Computed values

Calculations on an O vacancy with added NH near the a-HfO2/a-In3GaZn2O8 interface (0.5 Å into the amorphous In3GaZn2O8 from interface 1) with r²SCAN (remark: one site in one model; shallow levels aren't counted; the passivant doesn't stay bonded at the defect; includes a wider rearrangement of the stack) yield a stable charge with the Fermi level at the VBM of amorphous In3GaZn2O8 of 4 e and a stable charge with the Fermi level at the CBM of amorphous In3GaZn2O8 of 0.00 e.